Calculated properties

## TiN(001)/m-HfO₂(010)/TiN(001) stack with 7.5 excess O nm⁻² and an interstitial H, in m-HfO₂, 8.4 Å from the electrode surface plane at interface 1, areal density 9.4×10¹³ cm⁻²
DFT (r2SCAN) results
remark: one site in one model
defect charge state in electronic equilibrium with the electrode: 1 e
Bader charge transfer from defect to electrode, in electrons gained by the electrode: 0.36
atoms-in-molecules (AIM) net charge on the hydrogen atom: 0.59 e
length of the shortest bond formed by the H atom, with O: 0.980 angstrom

## TiN (100), bare, bis(ethylcyclopentadienyl)ruthenium adsorbed on a full inhibitor layer of butanethiol (bound by BuSH → C4H9S* + ½ H2; 5.6 per nm²), 1.78 nm² periodic slab model
r²SCAN+rVV10 results
remark: not checked against measurements; its electronic state is in doubt; the reference layer relaxed to a lower form
adsorption energy for molecular (undissociated) adsorption, negative if favourable: -0.49 eV

## polar orthorhombic (Pca21) HfO2 with La on 6.25% of the cation sites and F on 3.12% of the anion sites, stress-free, one quasi-random Hf30La2O62F2 cell, uniform polarization reversal through the tetragonal structure
r²SCAN+rVV10 results
remark: not checked against measurements; the tetragonal structure is distorted
polarization reversal barrier: 68.6 meV per formula unit
energy of the polarization-reversed state with respect to the starting state, for a fixed dopant arrangement: 14.5 meV per formula unit
spontaneous polarization P_s (half the switched charge along c): 48.4 μC cm⁻²

## amorphous In-Ga-Zn oxide (In:Ga:Zn = 3:1:2), O atom (bonded to 3 In and 1 Zn; 3.13 Å from the defect) at an O vacancy holding two H (charge +2; as one H on metal and a hydroxyl; the missing O was bonded to 2 In and 1 Ga; nearest metals In at 2.1 Å, In at 2.4 Å, Ga at 2.4 Å, Ga at 3.2 Å and Zn at 3.5 Å)
DFT (r2SCAN) results
remark: not checked against measurements; a learned potential made the glass; without the cell's charged background, about 0.2 eV higher per unit of positive charge; with the core hole its sign may differ
O 1s binding energy shift in the initial-state approximation, relative to the O mean in the pristine film: 0.45 eV
initial-state O 1s core-level binding energy shift relative to the same atom in the defect-free structure: 0.36 eV

## gaseous GeCl3I, name: trichloroiodogermane
CCSD(T)//ωB97X-D3(BJ) results
remark: not checked against measurements; probably a little low, as the bonds to iodine come out too short
vertical EA: 0.98 eV
vertical photodetachment energy of the anion: 3.27 eV

## gaseous Ge(OH)2, name: dihydroxogermanium
ωB97M-V//ωB97X-D3(BJ) results
contribution of germanium 4p atomic orbitals to the molecular orbital holding the excess electron in the relaxed anion: 87 %
contribution of oxygen 2p atomic orbitals to the molecular orbital holding the excess electron in the relaxed anion: 8 %
RMS radius of the excess-electron orbital in the relaxed anion: 2.2 angstrom

## the aqueous cleavage of the Sn-O bond of Sn(OH)3-OSn(OH)3 (a cluster model of SnO2) by acetic acid, 3 further explicit waters, etchant at 1 mol/L, a path on which the metal first binds the new group
LC-ωPBE-D3(BJ)/SMD//B3LYP-D4 results
remark: this method missed its lab check; the change with temperature is unreliable; the metal has fewer neighbors than in many solids, so may react far more easily than its film; the metal may hold too few waters; ωB97M-V's barriers on metals are below measured ones; forms with a further bridge, which can be much lower, were left out
common logarithm of the transition-state theory (TST) rate per bond per second in 1 molar etchant at 80 °C: 4.5

## amorphous HfO₂ film on amorphous In₃GaZn₂O₈, O atom (bonded to 1 H at 0.97 Å, 2 Hf at 2.17 to 2.27 Å and 1 Zn at 2.22 Å; bonded to the added H; 1.2 Å into the amorphous HfO2 from the interface) at an O vacancy with added H (charge +1; 0.4 Å into the amorphous HfO2 from the interface) in a stack
hybrid DFT (HSE06) results
remark: one small model of the interface; atoms move off their sites; the passivant doesn't stay bonded at the defect
O IAO charge (ground state): -0.84 e

## underdense amorphous InGaZnO₄ of density 5.53 g/cm³, Ga atom (bonded to 4 O at 1.84 to 1.87 Å) (the higher in coupling of 2 such), pristine, quenched model 4
r²SCAN with semicore states results
remark: such values missed their lab check; a learned potential made the glass; the sign means little, as η is near 1
C_Q(⁷¹Ga): -11.5 MHz

## B₂H₆ adsorbed at the bare (010) face of β-Ga₂O₃, molecular adsorbate, areal density 0.73 nm⁻²
ωB97M-V//r²SCAN+rVV10 results
remark: not checked against measurements; the surface is metastable, as it has a lower form; at best metastable, as a reacted form is lower in r2SCAN+rVV10
adsorption energy E_ads (negative = exothermic): -0.67 eV

## beta-N₄Si₃ (No. 176), (C_N–P_Si) defect complex, charge +1, spin 1/2, on the N site with 3 Si at a mean 1.73 Å, about Cs symmetry, nucleus: Si with 3 N at 1.72 to 1.73 Å and 1 C at 1.84 Å, 1.84 Å from the atom with the most spin, mean of 2 alike
r²SCAN on HSE06 geometries results
remark: the isotropic part lacks core polarization
isotropic part of the ²⁹Si hyperfine tensor: 33.5 MHz
anisotropic HF interaction constant b for ²⁹Si (defined by A∥ = a + 2b): 1.00 MHz

## Al_Mo in Mo(111) (site depth 5.2 Å)
BEEF-vdW on rescaled rev-vdW-DF2 geometries results
remark: the same calculation in rev-vdW-DF2 missed its lab check on pure metals
Al-for-Mo substitution energy vs. solid aluminum and molybdenum: -0.13 eV

## a free-standing (001) film of 8 cation layers cut from non-polar orthorhombic (Pbcn) HfO2, indexed on a 4.9 × 5.7 × 5.2 Å cell, bare
PBEsol on r²SCAN+rVV10 geometries results
remark: not checked against measurements
γ_surf (mean of both faces): 1.7 J m⁻²
E_rel (reference: bulk monoclinic P21/c): 497.1 meV per cation
E(parent bulk) − E(monoclinic P21/c bulk): 133.1 meV per cation
magnitude of the vacuum-level offset between the two faces: 0.00 eV

## zinc-blende GeSi, Cᵢ center, an ordered alloy, charge -1, Cs symmetry, local vibrational mode: the 2nd highest of 3, mainly a stretch of Ge-C
DFT (r2SCAN) results
wave number within the harmonic approximation: 735 1/cm
harmonic vibrational frequency (64-site supercell, single k-point): 726 1/cm
harmonic vibrational wavenumber after ¹²C → ¹³C isotopic substitution of the defect's C: 711 1/cm

## near-interfacial V_O defect with one H atom added, a-Al₂O₃ on a-InGaZnO₄, 2.4 Å into the a-InGaZnO₄ from interface 1
DFT (r2SCAN) results
remark: one site in one model; a nearby site is lower; a lower state of another sort isn't counted; a lower structure may be missing; the passivant doesn't stay bonded at the defect; includes a wider rearrangement of the stack; not checked against measurements
H dissociation energy to interstitial H 4.7 Å into a-InGaZnO₄, E_F at the VBM of a-InGaZnO₄: 0.00 eV
hydrogen binding energy with respect to interstitial H 4.7 Å into amorphous InGaZnO₄ (positive = bound), Fermi level in the middle of the amorphous InGaZnO₄ band gap: 0.00 eV
E_b (positive if bound) vs. interstitial H 4.7 Å into amorphous InGaZnO₄, E_F at the conduction band minimum of amorphous InGaZnO₄: 0.00 eV

## wurtzite ZnO with Mg on 50% of the cation sites, (0001) film at 0% biaxial strain, one quasi-random Zn24Mg24O48 cell, uniform polarization reversal through the layered hexagonal structure
r²SCAN+rVV10 results
remark: this method missed its lab check; real films switch at far lower fields
intrinsic E_c from the steepest slope of the path (forward): 21.8 MV/cm
intrinsic coercive field from the maximum slope of the switching path, backward: 21.9 MV/cm